Compound & Symmetry & System & Method & Remark & Result & observed \\
\hline
monoclinic Y$_6$SiTe$_3$S$_2$ & C2/m & neutral V$_{Y}$ (site 2 of 2), 36-atom supercell, referenced to the pure elements & PET-OMat-S (machine-learned potential) & - & formation enthalpy 1.89 eV & - \\
monoclinic CsVP$_2$S$_7$ & C2 & Sb$_{P}$, 1 of 6 replaced & r2SCAN+D3(BJ) & doubtful: it includes the strain energy of another functional's geometry & substitution energy E$_{sub}$ 1.64 eV & - \\
tetragonal Cs$_2$HfBr$_5$I & I4mm & - & DFT (LDA) & doubtful: it includes the strain energy of another functional's geometry & enthalpy of formation -1.91 eV atom⁻¹ & - \\
Fe3B & Pnma & (010) surface, 16.3 Å film & HSE12s & doubtful: it includes the strain energy of another functional's geometry & specific surface energy 2.00 J/m2 & - \\
Zr3TiWSi3 & P-6c2 & Sc substituting for Zr, 1 in 12 & PET-MAD-S 1.6 (machine-learned potential) & - & substitution energy E$_{sub}$ 0.14 eV & - \\
tetragonal Eu$_4$Zn$_7$CuGa$_8$ & I$\bar{4}$2m & - & DFT-HSE06 & not the ground state & theoretical band gap 0.00 eV & - \\
tetragonal ScZrTaO$_6$(100) surface & P4$_2$nm & 9.6 Å slab & DFT-r2SCAN & - & electron affinity χ 3.95 eV & - \\
monoclinic LiBa$_2$ReN$_4$ & P2$_1$/m & W$_{Re}$, doped with 25% tungsten & mTASK & - & theoretical max. energy gap near E$_F$ 2.057 eV; theoretical gap between the highest occupied and lowest unoccupied levels 0.943 eV & - \\
scheelite-type LuVO$_4$ & - & La$_{V}$, doped with 12.5% lanthanum & DFT-HSE06 & doubtful: the cell's symmetry or starting geometry may have kept it from a lower structure & theoretical max. energy gap near E$_F$ 2.653 eV; theoretical gap between the highest occupied and lowest unoccupied levels 0.337 eV; highest spin moment of any atom 0.346 μ_B & undoped LuVO4 (I41/amd): band gap 3.8 eV (single crystal) \\
monoclinic Ru$_6$Al$_5$P & C2/m & - & DFT-r2SCAN & - & DOS near E$_F$ (about ±0.4 eV) 0.549 states/eV per atom & - \\
hexagonal Sc$_3$RuRh$_2$Ga$_3$ & P$\bar{6}$2m & - & DFT-PBEsol & without LO-TO splitting & highest optical phonon frequency at Γ 260 1/cm & - \\
orthorhombic K$_2$AuBi & Cmcm & Ge$_{Bi}$, 1 of 8 replaced & DFT-r2SCAN & doubtful & theoretical max. energy gap near E$_F$ 0.561 eV & - \\
SrPb2Se3 & C2/m & - & DFT-HSE06 & - & theoretical band gap 1.54 eV & - \\
orthorhombic InNiO$_3$ & Pnma & - & DFT-r2SCAN & doubtful: two programs disagree under PBEsol & DOS near E$_F$ (about ±0.4 eV) 0.150 states/eV per atom & - \\
tetragonal ZrPd$_5$In$_4$(110) surface & P4/mmm & 9.4 Å slab & optB88-vdW & doubtful: it includes the strain energy of another functional's geometry & specific surface energy 0.98 J/m2 & - \\
monoclinic GeGa$_4$Se$_7$ & Pc & As$_{Se}$ (site 2 of 7), 1 of 28 replaced & DFT-HSE06 & - & substitution energy E$_{sub}$ 1.72 eV & - \\
monoclinic In$_3$Ga$_3$AlAs$_7$ & Cm & - & DFT-HSE06 & - & theoretical max. energy gap near E$_F$ 0.940 eV; theoretical gap between the highest occupied and lowest unoccupied levels 0.940 eV & - \\
monoclinic Ti$_3$C$_2$N & C2/m & - & DFT-r2SCAN & - & DOS near E$_F$ (about ±0.4 eV) 0.252 states/eV per atom & - \\
Zr6ZnSb2 & P-62m & (10-10) surface, 6.6 Å film & DFT-PBEsol & - & specific surface energy 1.79 J/m2 & - \\
CaAl2O4 & P21/m & K substituting for Ca, 1 in 4 & DFT-r2SCAN & doubtful: the moment doesn't fit the electron count, so bands are partly filled on this k-mesh & total magnetization of the cell 0.875 μ_B; highest spin moment of any atom 0.101 μ_B & - \\
rhombohedral Cd$_5$Zn$_2$S$_6$Se & R3m & neutral Se$_{i}$, 42-site supercell & DFT-HSE06 & - & theoretical max. energy gap near E$_F$ 1.202 eV; theoretical gap between the highest occupied and lowest unoccupied levels 1.202 eV & - \\
rhombohedral NaLuSe$_2$(11$\bar{2}$0) surface & R$\bar{3}$m & 10.0 Å slab & HSE12 & - & theoretical minimum direct energy gap 2.906 eV & - \\
tetragonal Ca$_2$CoNi$_3$As$_4$ & P$\bar{4}$m2 & neutral Ni$_{i}$, 30-site supercell & TM & - & DOS near E$_F$ (about ±0.4 eV) 0.496 states/eV per atom; spin polarization near the Fermi level -7.57 %; total magnetization of the cell 4.436 μ_B; highest spin moment of any atom 1.127 μ_B & - \\
rhombohedral YNi$_2$CuGa$_4$(11$\bar{2}$0) surface & R$\bar{3}$m & 10.1 Å slab & HSEsol & - & DOS near E$_F$ (about ±0.2 eV) 0.325 states/eV per atom & - \\
tetragonal Mg$_2$Pd$_8$Zn & P4/mmm & Au$_{Mg}$, doped with 25% gold & DFT-r2SCAN & - & lattice constant a 3.942 Å; c 11.03 Å; average distance from the impurity site to the 12 nearest atoms 2.801 Å; ΔV$_{atom}$/V$_{atom}$ 0.364 % & - \\
Li3LaAs2 & - & (10-10) film, about 11 Å thick, with Cu for the outermost Li & DFT-HSE06 & - & theoretical band gap 0.71 eV & - \\
Cr4MoWS4Se8 & Cm & - & rVV10 & doubtful & mean Mo–neighbor distance (6 nearest neighbors) 2.447 Å; mean W–neighbor distance (6 nearest neighbors) 2.443 Å & - \\
Mg4La2PtAg & Amm2 & (110) surface, 3.9 Å film & SCAN+rVV10 & - & theoretical band gap 0.00 eV & - \\
monoclinic Ca$_2$SnGeTe$_4$ & P2/m & - & HSE12 & - & theoretical max. energy gap near E$_F$ 1.798 eV; theoretical gap between the highest occupied and lowest unoccupied levels 1.798 eV & - \\
orthorhombic Ti$_2$GaGe$_3$ & Amm2 & - & DFT-PBEsol & - & DOS near E$_F$ (about ±0.2 eV) 0.318 states/eV per atom & - \\
trigonal TlMnAsI$_6$ & P312 & neutral Mn$_{i}$, 27-site supercell & DFT-HSE06 & - & theoretical max. energy gap near E$_F$ 1.918 eV; theoretical gap between the highest occupied and lowest unoccupied levels 1.918 eV; total magnetization of the cell 20 μ_B; highest spin moment of any atom 4.683 μ_B & - \\
Ti$_2$GaN MAX phase & - & Pb$_{Ti}$, 1 of 16 replaced & DFT-r2SCAN & - & lattice constant a 3.013 Å; c 13.62 Å; average distance from the impurity site to the 3 nearest atoms 2.672 Å; ΔV$_{atom}$/V$_{atom}$ 3.842 % & - \\